Computed values

crystal  space group  system  functional  remark  result
isolated neutral Mn–Hg atom pair  -  state: lowest found, energy reference: free atoms  scalar-relativistic r2SCAN  not checked against measurements  interaction energy (2.2 Å apart) 1.275 eV; interaction energy (2.4 Å apart) 0.443 eV; interaction energy (2.6 Å apart) 0.076 eV; interaction energy (2.8 Å apart) -0.074 eV
transition state of the gas-phase reaction Al(CH3CH(CH3)O)(CH3)2 + Si(OH)(OSiH3)3 → Al(CH3CH(CH3)O)(CH3)(OH) + Si(CH3)(OSiH3)3  -  singlet path; second reactant: a molecular model of a lone silanol; surface modeled: silica  ωB97X-D3(BJ)  -  Al-C distance (breaking bond) 2.32 Å; Al-C Mayer bond order (breaking bond) 0.33; Si-O distance (breaking bond) 1.86 Å; Si-O Mayer bond order (breaking bond) 0.71; Al-O distance (forming bond) 1.78 Å; Al-O Mayer bond order (forming bond) 0.76
Hf-doped anatase TiO₂ (1 Hf replacing Ti per 8 f.u.)  -  (101) film at -2% biaxial strain, space group Cm, the ideal anatase cell's axes  PBEsol on r2SCAN+rVV10 geometries  not checked against measurements  mean Born effective charge of O along a -3.06 e; mean Born effective charge of O along b -3.28 e; mean Born effective charge of O along c -2.75 e
decomposition of adsorbed Ta(NH)I₂ to adsorbed Ta(NH)I and adsorbed I on the nitrogen-terminated (101̄1) face of ε-TaN  -  -  optB88-vdW//rev-vdW-DF2  this method puts whole depositions too far uphill  reaction energy (each species adsorbed separately) -0.10 eV
the gas-phase reaction WOBr4 + NH3 → WOBr3(NH2) + HBr  -  -  r2SCAN-D4//ωB97M-V  not checked against measurements; the program warned about an electronic state; the barrier from the reactants' complex may be much higher  activation enthalpy at 298 K (one step, from separated reactants) 45.4 kJ/mol
cubic BAs  -  P_B defect, defect charge +1, spin magnetic moment 1 μB  r²SCAN  rough, as its electronic state depends on the k-points  distance from P to As (the nearest As) 2.30 Å; stretching force constant between P and As (the nearest As) 10.1 eV/Å²; distance from P to As (the 2nd to 4th nearest As) 2.33 Å; stretching force constant between P and As (the 2nd to 4th nearest As) 5.4 eV/Å²
NiAl  Pm3̄m, cubic  one-dimensional strain normal to (111), laterally clamped  RPBE  -  true tensile stress (at 1.2% tensile strain) 3.33 GPa; true tensile stress (at 3% tensile strain) 7.66 GPa; true tensile stress (at 6% tensile strain) 13.4 GPa; true tensile stress (at 9% tensile strain) 17.5 GPa; true tensile stress (at 12% tensile strain) 20.3 GPa
clean Co(0001)  -  surface Co atom (bonded to H and 9 Co, and to Si of the adsorbate; 0.1 Å above the adsorbate-free surface's top heavy atom; one of 4 alike) beside reacted Si2H6 (split into H4Si2 (on Co) and 2 × H (on Co)), surface concentration Γ = 1.19 nm⁻²  r2SCAN+rVV10  other products may be lower  bond length Co-H 1.66 Å; shortest bond length Co-Co 2.40 Å; longest bond length Co-Co 2.59 Å; bond length Co-Si (to the adsorbate) 2.29 Å
shorted metal-ferroelectric-metal structure of Pca2_1 Hf₀.₅Zr₀.₅O₂(001) with Ti-terminated TiN(111) as top and bottom electrodes  -  8 cation planes thick, ordered alloy, rock-salt TiN strained to fit the film, abrupt single-domain model, polarization counted from cubic fluorite, polarized from bottom to top, with one O vacancy between cation planes 7 and 8 from the bottom, on a site that is threefold in the bulk, one per 79 Å², neutral cell  PBEsol on r2SCAN+rVV10 geometries  not checked against measurements; the film became distorted at an interface  vacancy formation energy (relative to O2 at 0 K, uncorrected) 5.54 eV
a-InGaZnO₄ obtained at a quenching rate of 3 K ps⁻¹  -  O atom (neighbours Ga at 1.84 Å (which has 4 O), Zn at 1.99 Å (4 O), Zn at 2.05 Å (4 O), Zn at 2.10 Å (4 O)), quenched structure 3, no defects, broadening of 1 eV, energy axis shifted so the ZnO peak matches experiment  r2SCAN with a full core hole  not checked against measurements; a learned potential made the glass  peak cross-section of the O K-edge absorption (1st of 3 peaks) 1.30 Mb; peak cross-section of the O K-edge absorption (2nd of 3 peaks) 0.97 Mb; peak cross-section of the O K-edge absorption (3rd of 3 peaks) 0.49 Mb
splitting of a free FeF(CO) molecule into neutral Fe(CO) and F fragments  -  -  PBE0-D3(BJ)//ωB97X-D3(BJ)  not checked against measurements; a ground state's spin is unsure  bond dissociation energy at 0 K 5.58 eV
W impurity in a Σ13 [001](510) symmetric tilt boundary of BCC Mo  -  on Mo sites, solute coverage 3.95 atoms/nm²  r2SCAN + Landauer transport  this method missed its lab check on pure metals' clean boundaries; the solute hardly binds there; the solute's site lies off the boundary plane; may not be converged  specific resistance added to the clean boundary's 0.024 fΩ m²; specific resistance 0.612 fΩ m²; mean electron reflection probability 43.1 %; Landauer conductance per area 0.7034 ×10¹⁵ S/m²
gas-phase dissociative electron attachment e⁻ + AlPhCl2 → AlCl2⁻ + Ph  -  -  ωB97M-V//ωB97X-D3(BJ)  not checked against measurements  thermochemical threshold energy at 0 K 1.69 eV
Ti3Pt5  Ibam  r2SCAN structure, axes a < c < b  HSE06 + Boltzmann transport with a constant mean free path  not checked against measurements  transverse orbital magnetoresistance Δρ/ρ (averaged over three axes, with field times mean free path at 100 T nm) 2.3 %; transverse orbital magnetoresistance Δρ/ρ (averaged over three axes, with field times mean free path at 1000 T nm) 51 %; longitudinal orbital magnetoresistance Δρ/ρ (averaged over three axes, with field times mean free path at 100 T nm) 1.3 %; longitudinal orbital magnetoresistance Δρ/ρ (averaged over three axes, with field times mean free path at 1000 T nm) 18 %
N on O's site in a stack of orthorhombic Hf0.5Zr0.5O2 between TiN(111) electrodes with 5.6 more O per nm²  -  6.3 Å from the electrode's outer plane at interface 1, in the orthorhombic Hf0.5Zr0.5O2, at a site bonded to 2 Hf + 1 Zr, 6.3×10¹³ per cm²  HSE  one site in one model; the defect moves or rebonds away from this site; run without spin  charge state at the electrode's Fermi level -1 e; number of Bader electrons that the electrode gains from the defect -0.44; length of the N atom's shortest bond, to Zr 2.08 Å; Bader charge of the N atom -1.74 e
C-for-N substitution at the (101̄0) 180° domain wall of wurtzite-structure AlN  -  IDB* (zigzag) domain wall, total defect charge q = -1, one per 185 Å² of wall area  LDA on r2SCAN+rVV10 geometries  not checked against measurements; uncorrected for its images' field, which can attract the wall  binding energy to the wall (positive if they attract) 0.028 eV; size of its energy difference between the two domains 0.000 eV
an adlayer of atomic I on Si-terminated NiSi2(111)  -  1.15 nm² cell  rev-vdW-DF2  -  work function (0.9 per nm²) 4.91 eV; mean Bader charge per adsorbate (0.9 per nm²) -0.43 e; work function (1.7 per nm²) 5.06 eV; mean Bader charge per adsorbate (1.7 per nm²) -0.43 e; work function (2.6 per nm²) 5.20 eV; mean Bader charge per adsorbate (2.6 per nm²) -0.42 e
otherwise hydrogen-terminated Ge(110) surface  -  band of the bend of GeH bonded to three Ge (4 modes per cell) at the reacting site before the step SiH3* → SiH* + H2(g) (at two bonded surface atoms (Ge-SiH3 and Ge-H)), simulation cell of 1.4 nm²  GGA-PBEsol  -  harmonic wavenumber (intensity-weighted mean) 536 cm-1
intermediate in the aqueous cleavage of the B-O bond of [B(OH)3-OSiH3]⁻ (a cluster model of borosilicate glass) by acid hydrolysis with H3O⁺  -  3 further explicit waters, etchant at 1 mol/L, dissociative path; at this point: with the bond broken and nothing in its place  ωB97M-V/SMD//B3LYP-D4  -  intrinsic atomic orbital charge on the central B 0.96 e; intrinsic atomic orbital charge on the leaving O -0.90 e
Al₃Ti  I4/mmm, tetragonal  Tiᵢ defect, Strukturbericht D0_22  GGA-PBEsol  not checked against measurements; its lowest form is Ti on Al's site plus Al interstitial  effective formation energy (stoichiometric crystal at 300 °C) 3.57 eV; binding energy (positive if they attract) (Ti on Al's site and Al interstitial) 0.04 eV
the gas-phase dissociative electron attachment e⁻ + RuS → Ru + S⁻  -  -  B2GP-PLYP-D3(BJ)//ωB97X-D3(BJ)  not checked against measurements; an atom's spin-orbit lowering may be too small  thermochemical threshold energy at 0 K 2.08 eV
Cl atom adsorbed on the Hf/N-terminated (100) surface of HfN  -  -  optB88-vdW//rev-vdW-DF2  the same calculation in rev-vdW-DF2 missed its lab check on binding energies; the program warned about an electronic state  harmonic free energy of adsorption at 10 Pa (200 °C) -3.87 eV; harmonic free energy of adsorption at 10 Pa (300 °C) -3.67 eV; harmonic free energy of adsorption at 10 Pa (400 °C) -3.47 eV
the aqueous equilibrium [TaO(OH)3(H2O)2] + C4H4O4 ⇌ [Ta(C4H2O4)(OH)3(H2O)] + 2 H2O  -  ligand, in any protonation state: maleate  r2SCAN-D4/SMD//B3LYP-D4 with no outer waters  not checked against measurements, and ωB97M-V/SMD's mean absolute error on binding constants is 8.1 log units  log10 of the equilibrium constant at 25 °C 6.8
the gas-phase dissociative ionization e⁻ + Ru(C6H6)(cod) → Ru(C6H6) + cod⁺ + 2 e⁻  -  cod: 1,5-cyclooctadiene  B2GP-PLYP-D3(BJ)//ωB97X-D3(BJ)  not checked against measurements; the double hybrid and the other functionals disagree  thermochemical threshold energy at 0 K 12.70 eV